Simulation summary

Ti3Pt2PdZn2Al in Amm2, neutral Pt-on-Zn antisite, 27-atom cell, from the pure elements by HSE (remark: doubtful: it includes the strain energy of another functional's geometry) -> formation energy -0.98 eV
Cs₂SrMgBi₂ in #115, point defect Biᵢ×, supercell size: 24 atoms, reference: pure elements by GGA-PBEsol -> formation energy 0.77 eV